Computed values

We ran r2SCAN on r2SCAN+rVV10 geometries on a surface O atom (bonded to H and Hf, and to Hf of the adsorbate; donating an H bond to O; 2.7 Å below the adsorbate-free surface's top heavy atom) beside the adsorbed product of the step O-H* + O-HfCl3* → (O)2HfCl2* + HCl (earlier: HfCl4 binds at O-H and loses Cl as HCl) on amorphous HfO2 surface at a coverage of 6.7 OH per nm² (at a coverage of 0.84/nm²) (remark: one small patch, and a learned potential made the glass; the product may have lower forms) and found that its ground-state partial charge on O from Bader analysis is -1.30 e and its Bader charge of O with the core hole (hole charge included) is -0.86 e.